Calculated properties

monoclinic Li2NiRh2O6 (lithium nickel rhodium oxide) [C2/m] / DFT-HSE06 / calculated lowest direct bandgap 0.40 eV
cubic perovskite CsI3Sn / DFT-HSE06 / calculated lowest direct bandgap 0.49 eV / bandgap calculated with spin–orbit coupling (SOC) 0.06 eV / calculated direct band gap with SOC 0.06 eV
Cs6SrI8 [R-3] / r2SCAN+rVV10 / calculated lowest direct bandgap 4.29 eV / bandgap calculated with spin–orbit coupling (SOC) 3.96 eV
trigonal RbK2CmV2O8 [P-3m1] / DFT-r2SCAN / calculated lowest direct bandgap 3.11 eV